reaction Al(iPr-amd)(C2H5)2* → Al(C2H5)2* + iPr-amd* on Al/Cu-terminated η2-CuAl(001) (axes b < c < a), iPr-amd: N,N'-diisopropylacetamidinate
functional: RPBE//rev-vdW-DF2
remark: this method puts whole depositions too far uphill
reaction energy (each species adsorbed separately): -1.21 eV

clean InAs(110), reaction P (adatom) + As (top layer) → P (top layer) + As (adatom) (incorporation of an adatom), 1.57 nm² cell
functional: HSE06-D3(BJ)//r²SCAN+rVV10
remark: not checked against measurements
incorporation energy (negative if favourable): -0.04 eV